- CdMg3Se2STe in Cm: HSE12 calculated smallest direct gap 2.783 eV
- ordered Ga<sub>0.5</sub>Al<sub>0.5</sub>As in R3m: optB88-vdW calculated smallest direct gap 0.667 eV